Calculated properties

(010)-oriented N2OTi2 surface (Cmc2_1), 12.0 Å thin film | WC (remark: doubtful: it includes the strain energy of another functional's geometry) | E_surf 1.45 J m-2
PtPb4 (P4/nbm), (100) surface, 13.4 Å film | DFT-PBE (remark: doubtful: it includes the strain energy of another functional's geometry) | E_surf 0.49 J m-2
(11-20)-oriented AsGa2InSb2 surface (P3m1), 4.3 Å thin film | DFT-PBEsol | E_surf 0.39 J m-2
CdZnTe2 (P3m1), (11-20) surface, 9.0 Å film | DFT-PBE | E_surf 0.15 J m-2
(11-20)-oriented intermetallic MnCo surface (P-6m2), 8.5 Å thin film | PET-OMat-S (machine-learned potential) | E_surf 2.77 J m-2
LiAlO2 (P41212), (001) surface, 9.4 Å film | rigid-ion Morse (force field) | E_surf 2.00 J m-2
(111)-oriented L12 Au3Li surface, 6.9 Å thin film | PET-OMAD-S (machine-learned potential) | E_surf 0.91 J m-2
(110)-oriented ordered K0.5Na0.5Au surface (P4/mmm), 10.7 Å thin film | RPBE | E_surf 0.26 J m-2